Calculations on Cu substituted at the Ta position in non-crystalline Ru50Ta50 (mean of the per-site values) with PBEsol on r²SCAN geometries (remark: the same calculation in r2SCAN missed its lab check; a learned potential made the glass; only 2 sites gave a value; sites were chosen for an easy hop of the host's atom) yield an activation energy of the vacancy hop relative to that of Ta itself (difference in barriers minus vacancy binding) of -0.27 eV.
Calculations on Rh substituted at the Ta position in non-crystalline Ir45Ta55 (mean of the per-site values) with r2SCAN (remark: this method missed its lab check; a learned potential made the glass; only 2 sites gave a value; sites were chosen for an easy hop of the host's atom) yield an activation energy of the vacancy hop relative to that of Ta itself (difference in barriers minus vacancy binding) of 0.69 eV.
With r2SCAN, we obtain for Al substituted at the Ta position in non-crystalline Ru50Ta50 (mean of the per-site values) (remark: this method missed its lab check; a learned potential made the glass; only 1 site gave a value; sites were chosen for an easy hop of the host's atom) an activation energy of the vacancy hop relative to that of Ta itself (difference in barriers minus vacancy binding) of -1.05 eV.
With PBEsol on r²SCAN geometries, we obtain for Ti substituted at the Ta position in non-crystalline Cu50Ta50 (mean of the per-site values) (remark: the same calculation in r2SCAN missed its lab check; a learned potential made the glass; only 2 sites gave a value; sites were chosen for an easy hop of the host's atom) an activation energy of the vacancy hop relative to that of Ta itself (difference in barriers minus vacancy binding) of -0.28 eV.